Within r2SCAN with HSE06 band edges, crystalline Ir3Pt on an alumina substrate, with 4.5 O/nm² at the interface (remark: a learned potential made the glass; doubtful) is found to have a hole barrier height of 2.291 eV.

Within r2SCAN+rVV10 with HSE06 band edges, a P63/mmc lanthanum (0001)/Pnnm ruthenium diantimonide (110) Schottky contact (remark: this method failed a lab check: a barrier's change between two metals on one substrate) is found to have an electron barrier height of -0.06 eV and a hole barrier height of 0.58 eV.

Within r2SCAN+rVV10 with HSE06 band edges, Fm-3m KI(100) on Fd-3m Si(100) is found to have a barrier height for holes going from KI to Si of -1.63 eV and a barrier height for electrons going from Si to KI of 1.96 eV.

Within r2SCAN+rVV10, ruthenium aluminide (110)/cadmium fluoride (111) is found to have an interface spacing of 1.56 Å.

Within r2SCAN+rVV10, Ta(110) on HfO2(101) (tetragonal zirconia structure) (remark: this method failed a lab check: a work of adhesion's change between two substrates) is found to have an interfacial cleavage energy of 2.31 J m-2, a work of adhesion (capped at twice the metal surface energy) of 2.31 J m-2 and a contact angle (CA) of 101 °.

Within r2SCAN+rVV10, P6/mmm TaB2(0001) on P21/m V2O5(001) is found to have a shortest film–substrate distance of 1.97 Å and an interface dipole Δ of -2.27 eV.

Within r2SCAN+rVV10 with HSE06 band edges, the P63/mmc indium monoselenide (0001)/I-42d copper aluminum diselenide (110) heterointerface is found to have a barrier height for holes going from InSe to CuAlSe2 of 0.43 eV and a barrier height for electrons going from CuAlSe2 to InSe of -0.75 eV.

Within r2SCAN+rVV10, Fd-3m LaRh2 (100)/P6/mmm yttrium diboride (11-20) is found to have a work of separation (WoS) of 3.17 J m-2, a shortest film–substrate distance of 2.00 Å and a work function difference (LaRh2 minus YB2) of 0.83 eV.

indium (101)/zirconium disilicide (111) was studied in r2SCAN+rVV10, where its interfacial cleavage energy equals 1.16 J m-2, its work of adhesion (capped at twice the metal surface energy) equals 1.03 J m-2, its contact angle (CA) equals 0 ° and its interface spacing equals 1.87 Å.

Within r2SCAN+rVV10, P4/nmm bismuth oxyfluoride (001)/F-43m TaRuSb (110) is found to have a work of separation (WoS) of 0.98 J m-2, a shortest film–substrate distance of 2.03 Å and an interface dipole Δ of -0.90 eV.

Within r2SCAN, silver on a zirconia substrate (remark: a learned potential made the glass) is found to have a work function Φ of the detached electrode of 4.051 eV and a work of separation W_sep without relaxation of 0.507 J m-2.

Within r2SCAN, the interface between ScGa2 and SiGe (001) is found to have an areal energy density of the interface of 0.57 J m-2.

amorphous La0.6Si0.4O1.03N0.44 on GaN was studied in r2SCAN with hybrid band edges (remark: a learned potential made the glass), where its valence-edge offset (hole barrier) equals -0.434 eV.

Within r2SCAN+rVV10 with HSE06 band edges, a P6/mmm La10Si8O3 (10-10)/Pnma germanium selenide (100) Schottky contact (remark: this method failed a lab check: a barrier's change between two metals on one substrate) is found to have an electron barrier height of 0.50 eV and a hole barrier height of 0.83 eV.

Within r2SCAN, interstitial O at the PtSi(110)/Si(111) interface (1.3×10¹⁴ cm⁻²) (remark: another sort of site lies lower; a lone dopant may differ; an idealized interface; this method failed its lab check) is found to have an energy difference, interstitial in the Si interior minus principal interface site of 1.06 eV, an energy difference, interfacial interstitial minus principal interface site of 0.00 eV, an energy for Pt-site substitution in the PtSi interior with respect to the main interfacial site of 1.30 eV and a relative energy of an interstitial in the bulk of PtSi (main interface site as zero) of 2.97 eV.

Experiment gives Na on GaP a Schottky barrier for holes of 1.1 eV ((110) face, laterally homogeneous, image-force corrected, I/V). the interface between sodium and gallium phosphide (110) was studied in r2SCAN with HSE06 band edges (remark: this method failed a lab check: a barrier's change between two contacts on one III–V crystal; this method failed a lab check: a barrier's change between two nitrides or other such compounds on Si or Ge), where its electron barrier height equals 1.03 eV and its hole barrier height equals 1.21 eV.

Within r2SCAN+rVV10 with HSE06 band edges, a P63mc molybdenum mononitride (10-10)/I4/mcm silver tetrafluoroaurate (100) Schottky contact (remark: this method failed a lab check: a barrier's change between two metals on one substrate) is found to have an electron barrier height of 1.31 eV and a hole barrier height of 0.99 eV.

the interface between VPt3 and zinc oxide (0001) was studied in r2SCAN, where its areal energy density of the interface equals 1.21 J m-2.

Pa-3 platinum diarsenide (100)/Pnma molybdenum trioxide (100) was studied in r2SCAN+rVV10, where its work of separation (WoS) equals 0.38 J m-2, its shortest film–substrate distance equals 1.78 Å and its interface dipole Δ equals -1.60 eV.

Within r2SCAN+rVV10, F-43m HfPdSn (110)/Pnma germanium monosulfide (100) is found to have a work of separation (WoS) of 1.33 J m-2, a shortest film–substrate distance of 2.50 Å and an interface dipole Δ of 0.10 eV.

amorphous SiO2/largely crystalline HfO2 with a mixed oxide layer of 75% Ce and 25% Nb was studied in r2SCAN with HSE06's opening (remark: a learned potential made the glass), where its calculated band gap Eg of the slab equals 2.620 eV.

Within r2SCAN+rVV10, Pm-3m PdCu3 (100)/P4/nmm bismuth oxyfluoride (001) is found to have a shortest film–substrate distance of 2.10 Å and an interface dipole Δ of 0.69 eV.

Within a dielectric-dependent hybrid+SOC, a β-Al1.25In0.5Ga0.25O3/β-Ga1.5Al0.5O3 heterostructure, pseudomorphic on β-Ga2O3(−201) (remark: this method failed a lab check: barrier for holes) is found to have a barrier height for holes going from β-Al1.25In0.5Ga0.25O3 to β-Ga1.5Al0.5O3 of 0.112 eV.

Within r2SCAN+rVV10, P63/mmc niobium gallium carbide (10-10)/R-3m barium hexafluorogermanate (11-20) is found to have a shortest film–substrate distance of 2.28 Å and an interface dipole Δ of 0.59 eV.